Calculations on RbCu2MnCl8 (rubidium copper manganese chloride) (space group #2) with r2SCAN+U+rVV10 yield an electron mass (at 16° from [1−10]) of 2.1 m_e, an electron mass (at 13° from [11−1]) of 5.7 m_e and an electron mass (at 13° from [111]) of 26 m_e. Calculations on MgCu2Ga4 (space group C2/m) with r2SCAN meta-GGA yield an energy of formation of 0.0 eV per atom. With r2SCAN meta-GGA, we obtain for Na4AgTeO6 (space group C2/c) an other spins edge below the valence band top of 0.72 eV and an other spins edge above the conduction band bottom of 1.35 eV. With r2SCAN meta-GGA, we obtain for Ni3ZrS3 (nickel zirconium sulfide) (space group #148) a quadrupole coupling size (Zr) of 2.52 MHz, a highest NQR line (Zr) of 0.757 MHz, a field gradient Vzz (S) of -1.45 ×10²¹ V/m², a field gradient's asymmetry (S) of 0.29, a quadrupole coupling size (S) of 2.44 MHz and a highest NQR line (S) of 1.24 MHz. With r2SCAN meta-GGA, we obtain for the Ca-Sc-Al compound CaScAl2 (space group #123) an interband ε2 (3 eV) of 13 and an interband ε2 (5 eV) of 4.7. Calculations on the Nb-V-Mo-Fe compound NbVMoFe (space group #216) with r2SCAN meta-GGA yield an electrons per atom (filled shells, Fe 3d) of 6.7 and a band centre from the Fermi level (filled shells, Fe 3d) of -2.68 eV. Calculations on C2STi4Zn (space group #187) with r2SCAN meta-GGA yield a reflectance (450 nm) of 43 %, a reflectance (550 nm) of 46 %, a reflectance (633 nm) of 47 % and a reflectance (650 nm) of 47 %. With r2SCAN meta-GGA, we obtain for the Cr-Co-Ni compound Cr2CoNi9 (space group #123) a width of hyperbolic range of 0.00 eV and a mean interband ε2 from 800 to 2500 nm of 63. Calculations on Cl2MgO8 (space group #14) with r2SCAN meta-GGA yield an energy above hull of 83 meV/atom, a cohesive energy of 2.99 eV/atom and a density of 2.62 g/cm³. In experiments on it, the density is 2.6 g/cm³ (298 K). With r2SCAN+rVV10, we obtain for Ba12PdPt5 (space group C2/m) a field gradient Vzz (Pd) of -1.21 ×10²¹ V/m², a field gradient's asymmetry (Pd) of 0.01, a quadrupole coupling size (Pd) of 19.2 MHz and a highest NQR line (Pd) of 5.77 MHz. With r2SCAN meta-GGA, we obtain for Zr2Ge (space group I4/mmm) a calculated band gap of 0.0 eV. Calculations on La3Y2NpN6 (lanthanum yttrium neptunium nitride) (space group #12) with r2SCAN meta-GGA yield a states at the Fermi level per eV per atom of its element (La 5d) of 0.32, a states at the Fermi level per eV per atom of its element (La 4f) of 0.036, a states at the Fermi level per eV per atom of its element (Y 4d) of 0.20, a states at the Fermi level per eV per atom of its element (Np 6d) of 0.13, a states at the Fermi level per eV per atom of its element (Np 5f) of 0.39 and a states at the Fermi level per eV per atom of its element (N 2p) of 0.041. Calculations on KAgZnCl5 (potassium silver zinc chloride) (space group #15) with r2SCAN+rVV10 yield a hole mass (at 9° from [10−1]) of 0.60 m_e, a hole mass (at 14° from [101]) of 3.4 m_e and a hole mass (along b) of 7.4 m_e. Calculations on CsLi4NbO5 (cesium lithium niobium oxide) (space group #2) with HSE06 hybrid DFT yield a calculated band gap of 5.3 eV. Calculations on VRhGa2 (space group P4/mmm) with r2SCAN meta-GGA yield an interband ε2 (3 eV) of 14 and an interband ε2 (5 eV) of 8.9. Calculations on Ba2PtAs3 (barium platinum arsenide) (space group #69) with r2SCAN+rVV10 yield a unscreened plasma energy of free electrons of 2.76 eV, a least unscreened plasma energy over polarisations of 1.36 eV, a lowest plasmon of 11.32 eV, a sunlight absorbed by an opaque piece of 59 %, a daylight through a 10 nm film of 32 % and a width of hyperbolic range of 0.00 eV.